When polar orthorhombic (Pca21) HfO₂ with Ce on 6.25% of the cation sites (in-plane lattice fixed to the polar phase's (001) plane at -1% biaxial strain, most stable orientation of this phase, one Hf₃₀Ce₂O₆₄ special quasirandom structure) is calculated with r2SCAN+rVV10, the effective coordination number (ECN) of Ce is 6.7, the mean Ce bond length is 2.252 Å, the effective coordination number (ECN) of Hf is 6.8, the mean Hf bond length is 2.126 Å, the effective coordination number (ECN) of O is 3.4 and the mean O bond length is 2.130 Å.
We ran r2SCAN+rVV10 on the tetragonal polymorph of Hf₀.₅Zr₀.₅O₂ (P42/nmc) with cerium replacing 25% of the host cations (zero pressure, one Hf₁₂Zr₁₂Ce₈O₆₄ SQS) and found that its effective coordination number (ECN) of Ce is 7.6, its mean Ce bond length is 2.309 Å, its effective coordination number (ECN) of Hf is 6.5, its mean Hf bond length is 2.142 Å, its effective coordination number (ECN) of Zr is 6.5 and its mean Zr bond length is 2.155 Å.
When polar orthorhombic (Pca21) ZrO2 with Ce on 25% of the cation sites (stress-free, one quasi-random Zr24Ce8O64 cell) is calculated with r2SCAN+rVV10 (remark: the polar phase is strongly distorted), the effective coordination number (ECN) of Ce is 6.9, the mean Ce bond length is 2.284 Å, the effective coordination number (ECN) of Zr is 6.6, the mean Zr bond length is 2.152 Å, the effective coordination number (ECN) of O is 3.3 and the mean O bond length is 2.177 Å.
We ran r2SCAN+rVV10 on m-phase Hf₀.₅Zr₀.₅O₂ (P21/c) with a cerium content of 6.25% of all cations (in-plane lattice fixed to the polar phase's (111) plane at -1% biaxial strain, most stable orientation of this phase, one Hf₁₅Zr₁₅Ce₂O₆₄ special quasirandom structure) (remark: the monoclinic phase is strongly distorted) and found that its effective coordination number (ECN) of Ce is 6.4, its mean Ce bond length is 2.257 Å, its effective coordination number (ECN) of Hf is 6.3, its mean Hf bond length is 2.114 Å, its effective coordination number (ECN) of Zr is 6.3 and its mean Zr bond length is 2.131 Å.